Computed values

| compound | symmetry | system | method | remark | isotropic ⁶⁹Ga hyperfine coupling a [MHz] | axial ⁶⁹Ga hyperfine coupling b (A∥ = a + 2b) [MHz] |
|---|---|---|---|---|---|---|
| wurtzite GaN | P63mc | F on N's site next to Zn on Ga's site, charge 0, spin 1/2, about C1 symmetry, nucleus: Ga with 4 N at 1.94 to 1.95 Å, 3.15 Å from the atom with the most spin | HSE06 | this charge is never the stable one; the isotropic part lacks core polarization | 70.5 | 3.05 |
| beta-Ga$_{2}$O$_{3}$ | - | In–Be defect pair ($\mathrm{In_{Ga}}$–$\mathrm{Be_{Ga}}$), charge 0, spin 1/2, on the Ga site with 4 O at a mean 1.84 Å and the Ga site with 6 O at a mean 2.00 Å, about C1 symmetry, nucleus: Ga with 4 O at 1.83 to 1.87 Å, 3.15 Å from the atom with the most spin | r2SCAN on HSE06 geometries | the isotropic part lacks core polarization; in a test radical the isotropic part was over 25% off the all-electron value | -14.5 | 0.49 |